First-principles data

Rh2O3(II)-type ferric oxide | HSE06 | theoretical band gap 2.22 eV; vs experiment: Fe2O3 (α): band gap 2.2 eV (300 K, indirect)
In1 Pd2 Y2 (space group P4/mbm) | LDA | theoretical band gap 0.00 eV
Cu1 Pd1 Sn2 (space group P-3m1) | r2SCAN | theoretical band gap 0.00 eV
Cd2 Cu1 O8 P2 (space group P-1) | HSE06 | theoretical band gap 3.97 eV
W2MoGe2Si4 (space group I4mm), (110) surface, 9.1 Å film | rev-vdW-DF2 | theoretical band gap 0.00 eV
GaAl4P4As (space group Cm), (010) surface, 5.8 Å film | HSE06 | theoretical band gap 1.10 eV
Al6 C1 N5 Ti12 (space group P-31m) | LDA | theoretical band gap 0.00 eV
Ba1 Ca3 N2 Sb2 Sr2 (space group Fmmm) | CAM-B3LYP | theoretical band gap 3.17 eV